Simulation summary

Task: estimate the GGA-PBEsol result for bulk diffusion of Ge in Ru (remark: the same calculation in r2SCAN missed its lab check).
Answer: energy penalty for substitutional occupancy by Ge relative to its most stable state there 0.00 eV and ΔE(Ge_Ru–V_Ru) vs. the lowest-energy Ge configuration there 2.60 eV